First-principles data

When TiMnAu$_6$ in C2/m, No. 12 is calculated with DFT (LDA), the density of states within about 0.2 eV of the Fermi level is 0.602 states/eV per atom, the spin polarisation near the Fermi level is -16.56 % and the largest spin moment on one atom is 3.889 μB. We ran PET-OMat-S (machine-learned potential) on Zr4Hg in C2/m and found that its shear modulus (Hill average) is 28.15 GPa, its Young's modulus (Hill average) is 76.16 GPa, its Poisson's ratio (Hill average) is 0.353, its longitudinal speed of sound in a polycrystal is 3.876 km/s, its transverse speed of sound in a polycrystal is 1.849 km/s and its elastic Debye temperature is 218.3 K.